First-principles data

Calculations on Pd$_2$PtB$_2$ (space group C2, monoclinic) with DFT-LDA (remark: doubtful: it includes the strain energy of another functional's geometry) yield an energy of mixing from Pt3B2 and Pd3B2 in the R-3c structure of -14.80 meV/atom.